First-principles data

crystal  method  remark  change in threshold voltage [V]  thickness increase [Å]  relative energy per cation (crystalline oxide = 0) [eV]
a-SiO₂/a-HfO₂ heterostructure with a ternary oxide interlayer of 50 cation% Mg and 50 cation% Th  r²SCAN  a learned potential made the glass  -0.279  2.32  0.284
a-SiO₂/a-HfO₂ heterostructure with a ternary oxide interlayer of 75 cation% Sn and 25 cation% Dy  r²SCAN  a learned potential made the glass  -0.060  2.73  0.493